{"formula": "InGaZnO₄ in a low-density amorphous state at 5.24 g/cm³", "case": "In atom (bonded to 4 O; 3.96 Å from the defect) at an O vacancy holding one H (charge -1; as H on metal; the missing O was bonded to 2 Ga and 1 Zn; nearest metals Zn at 1.5 Å, Ga at 1.7 Å, Ga at 2.1 Å, In at 3.3 Å and In at 3.8 Å)", "xc": "r²SCAN", "remark": "not checked against measurements; a learned potential made the glass; metals trap two of the electrons, and in HSE06 such forms are almost never as stable as charge +1; without the cell's charged background, about 0.2 eV higher per unit of positive charge; with the core hole its sign may differ", "In 1s XPS binding energy shift (initial-state approximation) referenced to the mean of all In sites in the defect-free film [eV]": 0.30, "initial-state contribution to the In 1s binding energy shift, referenced to the same atom with no defect present [eV]": -0.02}
{"formula": "amorphous In-Zn oxide (In:Zn = 2:1)", "case": "In atom (bonded to 5 O; to 6 O without the defect; 2.91 Å from the defect) at interstitial H (charge +1; as a hydroxyl; nearest metals Zn at 2.4 Å, In at 2.7 Å, In at 2.7 Å, Zn at 2.8 Å and In at 2.9 Å)", "xc": "r²SCAN", "remark": "not checked against measurements; a learned potential made the glass; includes a lasting rearrangement of the glass; without the cell's charged background, about 0.2 eV higher per unit of positive charge; with the core hole its sign may differ", "In 1s XPS binding energy shift (initial-state approximation) referenced to the mean of all In sites in the defect-free film [eV]": -0.38, "initial-state contribution to the In 1s binding energy shift, referenced to the same atom with no defect present [eV]": 0.07}
{"formula": "amorphous In-Ga-Zn oxide (In:Ga:Zn = 1:2:1)", "case": "In atom (with a share of the trapped electrons; neighbours O at 2.17, 2.22, 2.35 and 2.37 Å; nearest metal Ga at 2.65 Å; 4.55 Å from the defect) at interstitial H (charge -1; as a hydroxyl; nearest metals Ga at 2.3 Å, Zn at 2.3 Å, In at 2.6 Å, Ga at 2.8 Å and Ga at 3.0 Å)", "xc": "r²SCAN", "remark": "not checked against measurements; a learned potential made the glass; it may ionize in a larger cell; metals trap two of the electrons, and in HSE06 such forms are almost never as stable as charge +1; without the cell's charged background, about 0.2 eV higher per unit of positive charge; with the core hole its sign may differ", "In 1s XPS binding energy shift (initial-state approximation) referenced to the mean of all In sites in the defect-free film [eV]": -0.02, "initial-state contribution to the In 1s binding energy shift, referenced to the same atom with no defect present [eV]": -0.69}
{"formula": "amorphous In-Ga-Zn oxide (In:Ga:Zn = 2:2:1)", "case": "In atom (bonded to 5 O; 3.26 Å from the defect) at interstitial H (charge -1; as a hydroxyl; nearest metals Ga at 2.4 Å, In at 2.4 Å, Zn at 2.5 Å, Zn at 2.7 Å and In at 3.1 Å)", "xc": "r²SCAN", "remark": "not checked against measurements; a learned potential made the glass; metals trap two of the electrons, and in HSE06 such forms are almost never as stable as charge +1; includes a lasting rearrangement of the glass; without the cell's charged background, about 0.2 eV higher per unit of positive charge; with the core hole its sign may differ", "In 1s XPS binding energy shift (initial-state approximation) referenced to the mean of all In sites in the defect-free film [eV]": 0.13, "initial-state contribution to the In 1s binding energy shift, referenced to the same atom with no defect present [eV]": -0.03}